DFT results

Crystal  Space group  Method  Remark  Result
Ca2RhAg  #225  r2SCAN  -  absorption of a small sphere in water (400 to 700 nm) 33 μm²/μm³; absorption of a small sphere in water (700 to 1350 nm) 4.4 μm²/μm³
La2Pd3Ge5  #72  r2SCAN  metallic, and in good metals electrons carry most of the heat  bulk over shear modulus 2.21; longitudinal sound speed 4.57 km/s; transverse sound speed 2.43 km/s; mean sound speed 2.71 km/s; Debye temperature 299 K; minimum lattice thermal conductivity 0.72 W/(m K)
Pd2Pt4Cu3  #156  r2SCAN  -  mean Bader charge (Pd) -0.07 e; mean Bader charge (Pt) -0.20 e; mean Bader charge (Cu) 0.31 e
MgIrCuZn  #216  r2SCAN  -  states at the Fermi level 0.32 per eV per atom